{"compound": "orthorhombic ordered Sr₀.₅Ca₀.₅SnO₃", "space_group": "Imm2, orthorhombic", "method": "PBE+U", "remark": "doubtful", "directionally averaged hole effective mass (harmonic mean) [m0]": 2.132}
{"compound": "rhombohedral Zr₃Mo₂N₅", "space_group": "R3̄m, rhombohedral", "system": "(0001)-plane biaxial strain: -0.5%", "method": "PET-MAD-S 1.6 (machine-learned potential)", "strain energy per atom [meV/atom]": 0.722, "average in-plane stress (σxx + σyy)/2 (tensile > 0) [GPa]": -2.018}